CH₃CHC adsorbed on the Ru(101̄5) surface was studied in rev-vdW-DF2, where its shortest bond from adsorbate C to surface Ru equals 2.04 Å, its shortest bond from adsorbate H to surface Ru equals 1.93 Å, its longest C-C bond length within the adsorbate equals 1.51 Å and its longest C-H bond length within the adsorbate equals 1.19 Å.